Calculations on Au1 Eu1 In2 (Cmcm, orthorhombic) with r2SCAN yield a maximum local moment m_max of 6.85 μB, a μ_0M of 0.84 T, a magnitude of the spin polarization at the Fermi level of 24 % and a magnetic energy difference ΔE = E_other − E_FM (lowest-energy other order) of 3 meV per magnetic atom. Calculations on Pd1 Ra1 Ru1 Sb2 (P4/nmm, tetragonal) with r2SCAN yield a density of 8.56 g/cm3, an E_coh per atom of 3.98 eV/atom and a DOS at the Fermi level of 0.599 per eV per atom. With r2SCAN, we obtain for Ni1 Rh1 Y2 (Fm-3m, cubic) a cell volume per atom of 19.6 Å³ per atom. With r²SCAN+U+rVV10, we obtain for Cl4 Fe1 Tl1 (Cm, monoclinic) a density of 4.17 g/cm3 and a decomposition energy (negative if stable) of 61 meV atom⁻¹.